* LiMnFeO4 (space group Imma): r2SCAN+U electron DOS mass m_de 1.9 m₀, conduction band effective density of states N_c at 300 K 6.5e+19 cm^-3, spacing of the two lowest conduction bands in the spin channel of the CBM 0.00 eV, E_CBM(opposite spin) − E_CBM 0.89 eV, hole effective mass 1.6 m₀, density of states effective mass of holes 1.2 m₀
* Ti4CrSe8 (space group C2/m): r2SCAN B_0 50 GPa
* RhPdAgO4 (space group Imma): r2SCAN ⟨q_Bader⟩(Ag) 0.77 e, ⟨q_Bader⟩(Pd) 1.38 e, ⟨q_Bader⟩(Rh) 1.40 e, ⟨q_Bader⟩(O) -0.89 e
* PbCs2Cl4 (space group I4/mmm): r2SCAN + SOC spin-splitting energy ΔE (VB) 0.00 meV, k-linear spin-splitting coefficient of the valence band 0.00 eV Å, conduction-band spin splitting 0.00 meV, CB spin-splitting coefficient α 0.00 eV Å
* GaFe3Li4O8 (space group R-3m): r2SCAN+U distance to the convex hull 35 meV/atom, volumetric mass density 4.50 g/cc
* Bi2Sc2Ba2S (space group I4/mmm): r2SCAN+rVV10 R(450 nm) 36 %, R(550 nm) 35 %, R(633 nm) 36 %, R(650 nm) 36 %
* C16H14Br2CuN2O4 (space group C2/c): r2SCAN+rVV10 onset of opposite-spin states below the top of the valence band 0.05 eV, E_CBM(opposite spin) − E_CBM 0.87 eV
* OsCsC3O3Cl3 (space group P2_1/c): r2SCAN energy separation ΔE to the next valence band 0.00 eV
* Ir7Ti (space group Fm-3m): r2SCAN nearest-neighbour Ir–Ir distance 2.72 Å, closest Ti–Ir contact distance 2.72 Å
* K3PS3 (space group P2_13): r2SCAN+rVV10 heat of formation -1.14 eV/atom
* MgGa2S4 (space group R-3m): r2SCAN+rVV10 energy separation ΔE to the next valence band 0.00 eV
* Cu4HfSc2Si4 (space group Immm): r2SCAN C_abs/V of a small sphere in water (400–700 nm) 11 μm²/μm³, C_abs/V of a small sphere in water (700–1350 nm) 5.5 μm²/μm³
* MoZn5Al8 (space group I-4m2): r2SCAN bare Drude plasma energy 3.94 eV, lowest unscreened intraband plasma energy over electric-field directions 3.44 eV, energy of the lowest plasmon mode 15.68 eV, α_s (opaque sample) 35 %, VLT (10 nm film) 9 %, bandwidth of hyperbolic dispersion 0.00 eV
* Cm2SiAt2 (space group P-3m1): r2SCAN+rVV10 L* (CIELAB colour) 57, CIELAB a* -3, b* value 2, C*_ab 4
* KCaNpBr6 (space group P-31c): HSE06 calculated E_g^dir 3.85 eV
* C10H9NO3 (space group P-1): r2SCAN+rVV10 heat of formation -0.29 eV/atom
* C30H22N2O2S4 (space group P-1): r2SCAN+rVV10 distance to the convex hull 168 meV/atom, cohesive energy 5.24 eV/atom, volumetric mass density 1.55 g/cc
* RuMoVTa (space group P4mm): r2SCAN bare Drude plasma energy 4.16 eV, lowest unscreened intraband plasma energy over electric-field directions 4.01 eV, energy of the lowest plasmon mode 11.00 eV, quasi-static Q_LSPR (−ε_1/ε_2) at 633 nm 0.03, α_s (opaque sample) 36 %, VLT (10 nm film) 12 %
* NiRh4AuGa2 (space group P4/mmm): r2SCAN N(E_F) including spin-orbit coupling 0.65 per eV per atom
* MnTb7I12 (space group R-3): r2SCAN+rVV10 Pugh ratio (K/G) 1.51, compressional wave velocity 2.62 km s⁻¹, shear wave velocity 1.55 km s⁻¹, average speed of sound 1.72 km s⁻¹, Θ_D 154 K, minimum lattice contribution to the thermal conductivity 0.29 W m-1 K-1
* Al2ZnSc3 (space group P4/mmm): r2SCAN real relative permittivity (n² − k²) at 633 nm 0.50, imaginary permittivity ε″ at 633 nm 27
* Ag4Zn (space group R-3m): r2SCAN ⟨q_Bader⟩(Ag) -0.05 e, ⟨q_Bader⟩(Zn) 0.22 e
* Al2Ga5Mg4 (space group P2/m): r2SCAN nearest-neighbour Al–Al distance 2.64 Å, closest Ga–Al contact distance 2.68 Å, nearest-neighbour Ga–Ga distance 2.73 Å, closest Mg–Ga contact distance 2.89 Å
* IrNiCu2O6 (space group P1): r2SCAN+U calculated electronic band gap 0.23 eV